First-principles data

MACE-MPA-0 (machine-learned potential) gives monoclinic NiRhCo₂La₂ in C2/m a shear modulus (Hill average) of 24.04 GPa, a Young's modulus (Hill average) of 66.91 GPa, a highest zone-centre vibration of the computed cell of 196.6 cm⁻¹, an energy of mixing from La2Rh3Ni and La2Co3Ni in the R-3m structure of -6.868 meV/atom, a Poisson's ratio (Hill average) of 0.392 and a longitudinal speed of sound in a polycrystal of 3.878 km/s.
GGA-PBEsol predicts that monoclinic AlSc₅N₆ in P2/m has a shear modulus (Hill average) of 159.4 GPa, a Young's modulus (Hill average) of 384.1 GPa, a Poisson's ratio (Hill average) of 0.205, a longitudinal speed of sound in a polycrystal of 9.966 km/s, a transverse speed of sound in a polycrystal of 6.072 km/s and an elastic Debye temperature of 904.8 K.
PET-OMat-S (machine-learned potential) gives monoclinic PtNb in P2/m a shear modulus (Hill average) of 105.0 GPa, a Young's modulus (Hill average) of 271.9 GPa, a Poisson's ratio (Hill average) of 0.295, a longitudinal speed of sound in a polycrystal of 4.995 km/s, a transverse speed of sound in a polycrystal of 2.695 km/s and an elastic Debye temperature of 351.5 K.
SevenNet-0 (machine-learned potential) predicts that V2FePd5 in I4/mmm has a shear modulus (Hill average) of 42.41 GPa, a Young's modulus (Hill average) of 117.2 GPa, an elastic constant C11 of 190.0 GPa, an elastic constant C12 of 172.4 GPa, an elastic constant C13 of 128.3 GPa and an elastic constant C33 of 243.9 GPa.
PET-MAD-S 1.6 (machine-learned potential) predicts that tetragonal W₃Nb in P4₂/mmc has a shear modulus (Hill average) of 99.80 GPa, a Young's modulus (Hill average) of 259.0 GPa, an elastic constant C11 of 387.6 GPa, an elastic constant C12 of 118.7 GPa, an elastic constant C13 of 130.8 GPa and an elastic constant C33 of 385.9 GPa.
GFN1-xTB (tight binding) predicts that In6NP4As in P3m1 has a shear modulus (Hill average) of 17.95 GPa, a Young's modulus (Hill average) of 49.15 GPa, an elastic constant C11 of 97.00 GPa, an elastic constant C12 of 47.89 GPa, an elastic constant C13 of 42.60 GPa and an elastic constant C33 of 104.5 GPa.
PET-OMat-S (machine-learned potential) gives Ga2AlBN4 in P-42m a shear modulus (Hill average) of 139.7 GPa, a Young's modulus (Hill average) of 342.8 GPa, an elastic constant C11 of 348.4 GPa, an elastic constant C12 of 139.1 GPa, an elastic constant C13 of 148.6 GPa and an elastic constant C33 of 316.0 GPa.
GGA-PBEsol gives tetragonal Co₄Nb₂Ta₂Si₃Ge in I4̄2m a shear modulus (Hill average) of 115.0 GPa, a Young's modulus (Hill average) of 292.0 GPa, a highest zone-centre vibration of the computed cell of 369.4 cm⁻¹, an energy of mixing from TaNbCo2Si2 and TaNbCo2Ge2 in the P-4m2 structure of -1.215 meV/atom, a Poisson's ratio (Hill average) of 0.269 and a longitudinal speed of sound in a polycrystal of 6.388 km/s.
HSE gives triclinic ZrSnICl₅ in P1 a shear modulus (Hill average) of 3.96 GPa, a Young's modulus (Hill average) of 10.18 GPa, an energy of mixing from SnZrCl6 and SnZrI6 in the R-3 structure of -2.485 meV/atom, a Poisson's ratio (Hill average) of 0.284, a longitudinal speed of sound in a polycrystal of 2.011 km/s and a transverse speed of sound in a polycrystal of 1.105 km/s.
SevenNet-l3i5 (machine-learned potential) predicts that tetragonal OsSi₂ in P4/mmm has a shear modulus (Hill average) of 58.87 GPa, a Young's modulus (Hill average) of 157.9 GPa, an elastic constant C11 of 225.7 GPa, an elastic constant C12 of 118.3 GPa, an elastic constant C13 of 122.5 GPa and an elastic constant C33 of 339.3 GPa.
GGA-PBEsol gives tetragonal ordered Mg₀.₄Cd₀.₆Se in I4̄m2 a shear modulus (Hill average) of 15.05 GPa, a Young's modulus (Hill average) of 41.05 GPa, an elastic constant C11 of 76.14 GPa, an elastic constant C12 of 31.89 GPa and an elastic constant C13 of 44.41 GPa.
MACE-MPA-0 (machine-learned potential) gives orthorhombic Pd₃MnO₆ in Cmmm a shear modulus (Hill average) of 54.03 GPa, a Young's modulus (Hill average) of 146.1 GPa, a highest zone-centre vibration of the computed cell of 613.2 cm⁻¹, a Poisson's ratio (Hill average) of 0.352, a longitudinal speed of sound in a polycrystal of 5.939 km/s and a transverse speed of sound in a polycrystal of 2.837 km/s.